DFT results

| compound | symmetry | case | method | remark | complete disordering temperature (MLIP-based cluster expansion, scaled to DFT) [K] |
|---|---|---|---|---|---|
| Ba3Al2Si2 | Immm | pair: Al Si | PET-MAD scaled to r2SCAN, in a cluster expansion on structures that the potential relaxed and DFT didn't | or higher | 4000 |
| LiLaBiSb | P4/nmm | pair: Bi Sb | PET-MAD scaled to r2SCAN+rVV10, in a cluster expansion on structures that the potential relaxed and DFT didn't | or higher | 4000 |